Formula & System & Theory & Remark & Transition level above valence band of amorphous InGaZnO4 (+1/0) [eV] \\
\hline
V_O with 2 N substituted for 2 adjacent O near the amorphous SiO$_{2}$/amorphous InGaZnO$_{4}$ interface (model 2) & 2.3 Å into the amorphous InGaZnO4 from interface 1 & TASK & one site in one model; a metastable level in HSE06; the glass itself may hold the carrier; the defect moves or rebonds away from this site; includes a wider rearrangement of the stack; the same calculation in HSE06 missed its lab check & 0.37 \\
O-deficient site (V_O) with added N close to the a-Al$_{2}$O$_{3}$/a-InGaZnO$_{4}$ interface & 1.5 Å into the amorphous InGaZnO4 from interface 1 & DFT-r2SCAN & one site in one model; a metastable level in HSE06; the glass itself may hold the carrier; the same calculation in HSE06 missed its lab check & 1.25 \\